According to PBE, PdRuFe₄ (No. 67) (2/2 superlattice) (remark: doubtful) has a near-Fermi-level density of states (DOS, window half-width ≈ 0.4 eV) of 0.983 states/eV per atom.
At the revPBE level, Fe₂PtPd (No. 47) shows a net spin moment of 1.63 μB per atom.
According to r2SCAN, Y₃GaC (No. 221) has a volume per atom of 22.9 Å3/atom.
At the HSE06+D3(BJ) level, a sheet of InGaSSe (two layers, parallel, Se over a hollow) shows a calculated minimum vertical band gap of 2.166 eV.
At the r2SCAN level, In₂Al₂P₂BiSb (No. 7) (2/2 superlattice) (remark: doubtful: it includes the strain energy of another functional's geometry) shows a formation enthalpy of -0.17 eV/atom.
At the revPBE+D3(BJ) level, an ultrathin sheet of GaSe (gallium(II) selenide) (2L, θ = 180°, Se atop Ga) shows an interlayer binding energy of the bilayer of 0.462 J m⁻².
According to PET-OMAD-S+D3(BJ) (machine-learned potential), an ultrathin sheet of SnZnSe₂ (bilayer, 180° twist, Se on top of Se) has an interlayer binding energy of the bilayer of 0.360 J m⁻².
At the LAK level, AuCuSn (No. 139) (remark: doubtful: it includes the strain energy of another functional's geometry) shows a formation enthalpy of 0.04 eV/atom.
According to PBE, ordered Mg₀.₂₅Cd₀.₇₅Se₀.₅S₀.₅ (No. 111) (2/2 superlattice) has a density of 4.469 g cm⁻³, a mean distance to the closest neighbouring atom of 2.558 Å, an a-axis length of 6.011 Å, a cell parameter along the c axis of 12.00 Å, a mean separation ⟨d⟩ between sulfur and its 4 closest neighbors of 2.558 Å and a mean separation ⟨d⟩ between selenium and its 4 closest neighbors of 2.648 Å.
At the PBEsol level, ordered Sn₀.₇₅Si₀.₁₂₅Ge₀.₁₂₅ (No. 115) (2/2 superlattice) shows a near-Fermi-level density of states (DOS, window half-width ≈ 0.4 eV) of 0.096 states/eV per atom.
At the optB88-vdW level, CoNiGeSi (No. 25) shows a near-Fermi-level density of states (DOS, window half-width ≈ 0.4 eV) of 0.478 states/eV per atom.
At the PBEsol level, Mg₃AsP (No. 156) (1/1 superlattice) shows a volume per atom of 20.1 Å3/atom.